Compound; Symmetry; Method; Calculated energy band gap [eV]
half-Heusler LiInGe; -; r²SCAN; 0.00
K₃Si₃B₂O₁₀Cl; I-4; HSE06; 6.79
Sc6Rh30Ge19; Pm; r²SCAN; 0.00
Cs₄GeI₃Br₃; R3c; DD-r2SCANH with spin-orbit coupling; 5.29
Bi6UO12; R-3; HSE06; 3.31
scheelite-type lithium yttrium tungstate; I-4; HSE06; 5.42
KInS₂; R-3m; HSE06; 2.94
BaGe2I4; P-3m1; r2SCAN+rVV10; 0.00